Computed values

Compound & System & Theory & Remark & Result \\
\hline
a shorted capacitor of wurtzite AlN (0001) between Pt(001) electrodes & 8 cation planes thick, fcc Pt strained to fit the film, abrupt single-domain model & RPBE on r2SCAN+rVV10 geometries & not checked against measurements & electric field across the film thickness (negative when opposing the polarisation) 0.9 MV/cm \\
a shorted capacitor of polar (Pca21) Hf0.5Zr0.5O2 (001) between Ru(0001) electrodes & 8 cation planes thick, ordered alloy, hcp Ru strained to fit the film, abrupt single-domain model, polarization counted from cubic fluorite & LDA on r2SCAN+rVV10 geometries & not checked against measurements; the electrode is strained by up to 5.9% & electric field across the film thickness (negative when opposing the polarisation) 1.0 MV/cm \\
polar Pca2_1 Hf0.5Zr0.5O2(001) slab between the (110) faces of two molybdenum electrodes shorted together & 8 cation planes thick, ordered alloy, bcc Mo strained to fit the film, abrupt single-domain model, polarization counted from cubic fluorite, with 1 O removed for each outermost cation at its top interface, polarized away from the top interface & r2SCAN+rVV10 & not checked against measurements & electric field across the film thickness (negative when opposing the polarisation) 0.9 MV/cm \\
a shorted capacitor of tetragonal (P4mm) PbTiO3 (001) between Pt(001) electrodes & 25 cation planes thick, ending in PbO, fcc Pt strained to fit the film, abrupt single-domain model & r2SCAN+rVV10 & not checked against measurements & electric field across the film thickness (negative when opposing the polarisation) -0.7 MV/cm \\
polar Pca2_1 Hf0.5Zr0.5O2(001) slab between the (110) faces of two tungsten electrodes shorted together & 8 cation planes thick, ordered alloy, bcc W strained to fit the film, abrupt single-domain model, polarization counted from cubic fluorite, with La in place of all the outermost cations and 1/2 O removed for each outermost cation at its top interface, polarized toward the top interface & RPBE on r2SCAN+rVV10 geometries & not checked against measurements & electric field across the film thickness (negative when opposing the polarisation) 0.4 MV/cm \\
shorted capacitor of monoclinic (P21/c) Hf0.5Zr0.5O2 (001) between Ti-ended TiN(111) electrodes & 8 cation planes thick, ordered alloy, clamped to the polar phase's lattice, twofold axis a along the polar phase's long axis, rock-salt TiN strained to fit the film, abrupt single-domain model & LDA on r2SCAN+rVV10 geometries & not checked against measurements & OOP electric field magnitude in the film 0.1 MV/cm \\
wurtzite-type Al0.67Sc0.33N(0001) capacitor with Ti-terminated TiN(111) electrodes at zero bias & 12 cation planes thick, ordered alloy with zigzag chains of the rarer cation, rock-salt TiN strained to fit the film, abrupt single-domain model & LDA on r2SCAN+rVV10 geometries & not checked against measurements; the electrode is strained by up to 5.6% & electric field across the film thickness (negative when opposing the polarisation) 3.4 MV/cm \\
shorted capacitor of monoclinic (P21/c) ZrO2 (001) between Ti-ended TiN(111) electrodes & 8 cation planes thick, clamped to the polar phase's lattice, twofold axis a along the polar phase's long axis, rock-salt TiN strained to fit the film, abrupt single-domain model & PBEsol on r2SCAN+rVV10 geometries & not checked against measurements & OOP electric field magnitude in the film 0.0 MV/cm \\